Calculated properties

## O vacancy with 2 N in place of 2 O beside it near the interface of Al2O3 on As-terminated In0.5Ga0.5As(001), located 1.0 Å into the amorphous Al₂O₃ film from interface 1, the upper As-terminated (001) In₀.₅Ga₀.₅As surface
TASK results
remark: one site in one model; shallow levels aren't counted; includes a wider rearrangement of the stack; its depth differs with its charge
charge state stable throughout the band gap of In₀.₅Ga₀.₅As: 0.00 e